| crystal | symmetry | theory | calculated VBM–CBM gap [eV] |
|---|---|---|---|
| Al5N2As2Sb | R3m | HSE06 | 0.00 |
| NbVMo2 | P4/mmm | r2SCAN+rVV10 | 0.00 |
| KTaSe2 | P-6m2, no. 187 | HSE06 | 1.03 |
| Sb6S2Se2Te5 | C2/m, no. 12 | vdW-DF-cx | 0.18 |